Computed values

Compound & Method & Crystal density [g/cc] & Formation energy with respect to competing phases [meV atom⁻¹] & E$_{coh}$ [eV atom⁻¹] & Electronic DOS g(E$_{F}$) [per eV per atom] \\
\hline
L12 Fe$_{3}$Ga & r²SCAN & 8.16 & -26 & 4.33 & 0.39 \\